Q: What does DFT (PBE) give for InMnNa$_{3}$Tl (space group C222$_{1}$)?
A: The formation energy is 0.17 eV/atom.